DFT results

## Na₂BaMgPNO₈ in P3, +2.4% uniaxial strain along [11-20]
PBE results
electron effective mass m*: 0.62 m₀

## sodium lithium arsenide NaLi₅As₂ in P3m1
PBEsol results
electron effective mass m*: 0.33 m₀

## magnesium zinc cadmium oxide Mg₂ZnCdO₄ in P4̄m2, -2% uniaxial strain along [110]
PBEsol results
electron effective mass m*: 0.24 m₀

## CsHgAs₃O₆ in R3, -1% biaxial strain in the (0001) plane
TPSS results
electron effective mass m*: 0.97 m₀

## lead titanium tin oxide Pb₃Ti₂SnO₉ in Pm
PBEsol results
remark: doubtful
electron effective mass m*: 3.35 m₀

## CdHgZnTe3 in Cm
PBEsol results
remark: doubtful: the gap is so narrow that the bands may be inverted
electron effective mass m*: 0.03 m₀

## Zr₂S₃Se in P3m1
PBE+D3(BJ) results
electron effective mass m*: 0.54 m₀

## Ge₃Si₃N₈ in P6̄
r²SCAN results
electron effective mass m*: 0.36 m₀

## tin sulfide SnS₂, nanosheet, +4% biaxial strain in its plane
PBEsol results
electron effective mass m*: 0.40 m₀

## yttrium scandium aluminum oxide YScAl₂O₆ in P3̄m1, on the lattice of YLuAl2O6
PBEsol results
electron effective mass m*: 0.40 m₀

## aluminum nitride AlN in P6₃/mmc, +0.75% uniaxial strain along [11-20]
PBEsol results
remark: doubtful
electron effective mass m*: 0.43 m₀

## lead selenide PbSe, nanosheet, -1% uniaxial strain in its plane, at right angles to a shortest lattice vector
revPBE results
electron effective mass m*: 0.12 m₀

## HT-clinoenstatite MgSiO₃
r²SCAN results
electron effective mass m*: 0.41 m₀

## Y₂F₃Cl₃ in P6̄m2
r²SCAN+rVV10 results
electron effective mass m*: 0.97 m₀

## Pb₂AsTaO₆ in Amm2
PBE results
electron effective mass m*: 0.42 m₀

## indium scandium nitride In₅ScN₆ in P31m
LDA results
electron effective mass m*: 0.14 m₀